{"formula": "BiSbSeTe₂", "sg": "Pm", "case": "free-standing 2D crystal, number of layers: 1", "xc": "PET-OMat-S+D3(BJ) (machine-learned potential)", "ΔH_f [eV atom⁻¹]": -0.15}
{"formula": "BiK₂SbTe₄", "sg": "C2/m", "xc": "PBE", "remark": "doubtful: it includes the strain energy of another functional's geometry", "ΔH_f [eV atom⁻¹]": -0.60}
{"formula": "L12 Au₃Pt", "case": "(111) surface plane, film thickness 9.3 Å", "xc": "LDA", "theoretical band gap E_g [eV]": 0.00}
{"formula": "trigonal platinum dibismuthide", "sg": "P31m", "case": "(10-10) surface plane, film thickness 11.6 Å", "xc": "r²SCAN+SOC", "WF [eV]": 4.01}
{"formula": "lanthanum yttrium oxide (LaYO₃)", "sg": "P3m1", "case": "(11-20) surface plane, film thickness 3.8 Å", "xc": "PBE0@PBE", "theoretical band gap E_g [eV]": 5.03}
{"formula": "TiSnS₄", "sg": "P-3m1", "case": "substitutional vanadium impurity at the Ti site, 1-in-4 replacement", "xc": "MACE-MPA-0 (machine-learned potential)", "remark": "doubtful: it includes the strain energy of another functional's geometry", "substitution energy E_sub [eV]": 1.65}
{"formula": "PtHfS₂Te₂", "sg": "Pm", "case": "substitutional Se impurity at the S site (next to 1 Hf and 2 Pt), 1-in-8 replacement", "xc": "optB88-vdW", "density of states within about 0.4 eV of the Fermi energy [states/eV per atom]": 0.202}
{"formula": "InB2P3", "sg": "Imm2", "case": "(100) surface, 3.4 Å film", "xc": "PBEsol", "VBM depth below vacuum [eV]": 5.51}
{"formula": "CuIrBeLi", "sg": "F-43m", "case": "(110) surface plane, film thickness 5.9 Å", "xc": "PBEsol", "density of states within about 0.2 eV of the Fermi energy [states/eV per atom]": 0.423}
{"formula": "Pt₂Sn₂S₇Se", "sg": "Cm", "xc": "LDA", "theoretical band gap E_g [eV]": 0.92}
{"formula": "FeCo", "sg": "P4/mmm", "case": "neutral Fe vacancy defect, 32-atom simulation cell, -3.6% equibiaxial strain parallel to (001)", "xc": "PBEsol", "mean radial shift ⟨Δr⟩ of the defect's first neighbours (negative if inward) [Å]": -0.030, "largest displacement of a host atom [Å]": 0.039}
{"formula": "PdTiGe", "sg": "P-62m", "case": "(10-10) surface plane, film thickness 18.9 Å", "xc": "r2SCAN", "density of states within about 0.2 eV of the Fermi energy [states/eV per atom]": 0.428}
{"formula": "Zn₃Cd₂S₃Te₂", "sg": "R3m", "case": "substitutional Sb impurity at the Te site (site 2 of 2), 1-in-8 replacement", "xc": "r2SCAN", "unit-cell edge length a [Å]": 4.141, "cell length c [Å]": 51.17, "avg. dopant–NN distance (4 neighbors) [Å]": 2.627, "relative variation of the volume per atom [%]": -0.248}
{"formula": "zirconium trichloride (ZrCl₃)", "sg": "P6₃/mcm", "case": "substitutional W impurity at the Zr site, 1-in-6 replacement", "xc": "PET-OMat-S (machine-learned potential)", "remark": "doubtful: it includes the strain energy of another functional's geometry", "substitution energy E_sub [eV]": 4.31}
{"formula": "ReBaO₃", "sg": "Pm-3m", "case": "substitutional P impurity at the O site, 1-in-24 replacement", "xc": "PBEsol", "remark": "doubtful", "density of states within about 0.4 eV of the Fermi energy [states/eV per atom]": 0.540}
{"formula": "WGeSi", "sg": "Cmmm", "case": "(100) surface plane, film thickness 9.3 Å", "xc": "PBE", "WF [eV]": 4.42}